Simulation summary

At the DFT (LDA) level, a substitutional Ge impurity at the P site (GeP) in ordered InAs0.75P0.25 in P-43m (sublattice concentration 1/4) shows a calculated ε(lowest unoccupied) − ε(highest occupied) of 0.000 eV.
According to DFT-r2SCAN, neutral interstitial B (B_i) in Ba3N in P-31m (Ba-rich limit, 24-atom supercell) has a formation enthalpy of 0.39 eV.
According to rev-vdW-DF2, CrTaSe4 in Pmn21 has a lattice constant a of 3.501 Å, a b lattice parameter of 5.991 Å, a c-axis lattice parameter of 12.45 Å, a ρ of 6.982 g/cm³, an average distance from each atom to its closest neighbor of 2.516 Å and a mean nearest-neighbour (NN) distance of tantalum for a coordination number of 6 of 2.587 Å.
At the DFT-r2SCAN level, a neutral Si antisite on the Ir site (SiIr) in Hf2IrPtSi2 in Pmc21 (24-atom host supercell) (remark: doubtful: the result may have an error that comes from the set-up or the analysis) shows an average displacement of first-nearest-neighbor atoms away from the defect site of 0.030 Å.
At the DFT-PBEsol level, the W2C(001) surface in Pbcn (film thickness 10.4 Å) shows a surface formation energy of 3.77 J/m2.
According to DFT-HSE06, the SrMg2FeH8(10-10) surface in P-3m1 (film thickness 7.8 Å) (remark: doubtful) has a calculated band gap E_g of 3.92 eV.
According to DFT-r2SCAN, the HgP4(010) surface in P21/c (film thickness 15.6 Å) has an ionisation energy of 5.12 eV.
At the DFT-PBE level, ordered AlAs0.75P0.25 in P-43m shows a m_h* (harmonic average over directions) of 0.254 m0, an isotropic shear modulus μ (Hill approximation) of 41.52 GPa, a Young's modulus (Voigt–Reuss–Hill average) of 104.2 GPa, a highest Γ-point phonon frequency of the simulation cell of 384.8 cm-1, a mixing enthalpy with respect to F-43m AlP and F-43m AlAs of 5.929 meV per atom and a Voigt-Reuss-Hill Poisson ratio ν_VRH of 0.255.